DFT results

crystal & case & method & remark & result \\
\hline
amorphous HfO$_2$ surface bearing 6.7 OH groups per nm² & reaction O-H* + HfCp(NMe2)3 → O-Hf(C5H5)(NMe2)2* + HNMe2 (HfCp(NMe2)3 = (cyclopentadienyl)tris(dimethylamido)hafnium) at a full inhibitor layer of octylphosphonic acid (bound by OctPO3H2 + OH* → PC8H17O3* + H* + H2O; 5.0 per nm²), 1.19 nm² cell, gas at 10 Pa & transition-state theory on rev-vdW-DF2//r²SCAN+rVV10 & not checked against measurements; a structure isn't fully relaxed; from a constrained structure, not a true saddle; one patch of a glass that a learned potential made; the reference layer relaxed to a lower form; with estimated vibrations & common logarithm of the forward reaction rate coefficient (per second, from the adsorbed state) at 250 °C -169.5 \\
clean TiN (100) facet & reaction MoOCl4 → MoOCl3* + Cl* at a full inhibitor layer of 3-hexyne (bound by hexyne → C6H9* + ½ H2; 2.8 per nm²), less one molecule per cell,, 1.78 nm² cell, gas at 10 Pa & transition-state theory on r²SCAN+rVV10 & not checked against measurements; its electronic state is in doubt; the product can fall back, so it assumes a further step that takes 1 s; with estimated vibrations & log10(r$_{net}$ / s⁻¹) per site at 250 °C, competing reactions neglected -4.3; log10(r$_{net}$ / s⁻¹) per site at 400 °C, competing reactions neglected -3.2; log10(r$_{net}$ / s⁻¹) per site at 550 °C, competing reactions neglected -2.5 \\
bare tungsten(110) & reaction HfCp2Me2 → Hf(C5H5)2Me* + Me* (HfCp2Me2 = bis(cyclopentadienyl)dimethylhafnium) at a full inhibitor layer of aniline (bound by aniline → C6H6N* + ½ H2; 2.7 per nm²), less one molecule per cell,, 1.48 nm² cell & r²SCAN+rVV10 & - & transition-state Hf–C distance (reacting atoms) 3.28 Å; transition-state Hf–W distance (reacting atoms) 4.85 Å; transition-state C–W distance (reacting atoms) 3.10 Å \\